First-principles data

With PBEsol, we obtain for GaPt₂Hf [P6₃/mmc, hexagonal] ((112̄0) biaxial strain, ε = +0.75%) (remark: without LO-TO splitting) an ω_max(Γ) of 228 cm-1. With PBEsol, we obtain for Ni₄YMg [F4̄3m, cubic] a ΔEf of -0.39 eV atom⁻¹.